- rhodium (Fm3̄m, No. 225), substrate-free layer, 1.35 nm thick, parallel to the (110) plane, 10 atomic layers thick, [11̄0] transport direction, T = 300 K: PBEsol + non-self-consistent spin-orbit coupling on rescaled r2SCAN geometries (remark: not checked against measurements; functionals differ widely on its moments) ballistic conductance per width 27.2 G₀/nm, ballistic conductance per cross-sectional area 1.58 ×10¹⁵ S/m², ratio to the bulk's ballistic conductance per area 0.691, ratio to the bulk's conductivity (at the same constant relaxation time) 0.498
- CuGe₂Hf (P4/nmm, No. 129), structure optimized with r2SCAN: LAK product ρλ of resistivity and mean free path (constant mean free path, along a) 11.9 ×10⁻¹⁶ Ω m², product ρλ of resistivity and mean free path (constant mean free path, along c) 20.3 ×10⁻¹⁶ Ω m², product ρλ of resistivity and mean free path (constant mean free path, from the conductivity's mean over directions) 13.8 ×10⁻¹⁶ Ω m²
- non-crystalline RuO₂ skin on Ru(0001) carrying 3.8 OH groups per nm² (native oxide of ruthenium, modelled), reaction [C6H6N]* + Ru(tmm)(CO)3 → [C6H6N]Ru(tmm)(CO)2* + CO (Ru(tmm)(CO)3 = tricarbonyl(trimethylenemethane)ruthenium) at a full inhibitor layer of aniline (bound by aniline + OH* → C6H6N* + H2O; 3.8 per nm²), less one molecule per cell,, 10 Pa gas pressure, 1.57 nm² cell: transition-state theory on rev-vdW-DF2//r2SCAN+rVV10 (remark: not checked against measurements; a spectator ligand has slipped on or left its metal; from a constrained structure, not a true saddle; its electronic state is in doubt; one patch of a glass that a learned potential made; the true top may be higher; with estimated vibrations) log10 of the net rate per site in s⁻¹, ignoring competing reactions (150 °C) -26.1, log10 of the net rate per site in s⁻¹, ignoring competing reactions (250 °C) -21.4, log10 of the net rate per site in s⁻¹, ignoring competing reactions (350 °C) -18.1
- gas-phase reaction NbEt5 → NbHEt4 + C2H4: ωB97M-V (remark: not checked against measurements; the saddle lies below the separated products) activation enthalpy at 298 K (one step) 99.2 kJ/mol, Gibbs energy of activation at 298 K and 1 bar (one step) 105 kJ/mol, Gibbs energy of activation at 500 K and 1 bar (one step) 108 kJ/mol, Gibbs energy of activation at 700 K and 1 bar (one step) 112 kJ/mol, activation entropy at 298 K and 1 bar (one step) -19 J/(mol K)
- SiH₄(ads) → SiH₃(ads) + H(ads) on Ni-terminated δ-Ni₂Si(100) (axes b < a < c): harmonic transition-state theory on rev-vdW-DF2 (remark: this method missed its lab check on barriers) log10 of the forward rate constant in s⁻¹ (200 °C) 12.1, log10 of the forward rate constant in s⁻¹ (300 °C) 12.2, log10 of the forward rate constant in s⁻¹ (400 °C) 12.3, log10 of the backward rate constant in s⁻¹ (300 °C, per site at unit coverages) 8.6, log10 of the reaction probability per collision from the gas (300 °C) 0.0
- hcp Ru(0001) / 28.1 O atoms nm⁻² / hcp Ru(0001), stack order bottom → top, close-packed rows ∥: r2SCAN (remark: an idealized interface; a lower structure may exist) net Bader charge per area of the O -22.0 e/nm²
- SiHF₂/C54-TiSi₂(131) (Si/Ti-terminated, axis convention a < b < c): RPBE//rev-vdW-DF2 (remark: the same calculation in rev-vdW-DF2 missed its lab check) formation energy (against HF(g), SiH4(g) and H2(g)) -3.12 eV
- aqueous cleavage of the Ge-Ge bond of Ge(GeH3)(OH)2-GeH3 (a cluster model of germanium) by water (helped by F⁻), adduct-free direct pathway, 1 M etchant, 3 added explicit waters: ωB97M-V/C-PCM//B3LYP-D4 (remark: this method missed its lab check; ωB97M-V's barriers for Ge and SiGe are far above those from measured etch rates) Gibbs energy barrier at 25 °C (largest rise from the reactants or any minimum reached first) 107.1 kJ/mol, log10 of the Eyring rate per bond in s⁻¹ (25 °C, 1 mol/L of etchant) -6.0
- the gas-phase dissociation AlCl3(py)⁺ → AlCl3⁺ + pyridine, py: pyridine: ωB97M-V//ωB97X-D3(BJ) (remark: not checked against measurements) dissociation energy at 0 K 3.35 eV
- aqueous cleavage of the Si-O bond of Si-OH at a corner of the cube Si8O12, whose other corners bear H (a cluster model of SiO2) by HF with H3O⁺, 3 additional explicit water molecules, 1 M preassociated etchant, alternative associative pathway, not the lowest path found: LC-ωPBE-D3(BJ)/SMD//B3LYP-D4 (remark: this method missed its lab check) Gibbs energy barrier at 25 °C (largest rise from the reactants or any minimum reached first) 84.1 kJ/mol
- bare W(110) versus amorphous SiO2 with 4.1 OH per nm², initial uptake of TaCl5 with no inhibitor, precursor at 10 Pa: transition-state theory on optB88-vdW//r2SCAN+rVV10 (no better than guessing on published processes) (remark: r2SCAN+rVV10 missed its lab check on sticking probabilities; first steps on ideal surfaces, not a film's selectivity; one patch of a glass that a learned potential made; the slab has a lower form; this approach missed its lab check on selectivity; uptake on W(110) may be too high) log10 of the uptake rate on W(110) over that on SiO2 (250 °C) 0.0, log10 of the uptake rate on W(110) over that on SiO2 (400 °C) 0.1, log10 of the uptake rate on W(110) over that on SiO2 (550 °C) 0.2
- low-density amorphous InGaZnO₄ (5.24 g/cm³), In atom (neighbours O at 2.10, 2.12, 2.13, 2.13 and 2.20 Å; nearest metal Ga at 2.91 Å; 2.89 Å from the defect) at interstitial H (charge +1; as a hydroxyl; nearest metals In at 2.6 Å, In at 2.6 Å, In at 2.9 Å, Ga at 3.1 Å and In at 3.1 Å): LAK on r2SCAN geometries (remark: such values missed their lab check, which had only other elements; a learned potential made the glass) quadrupole coupling C_Q of ¹¹⁵In 247 MHz, field-gradient asymmetry η 0.83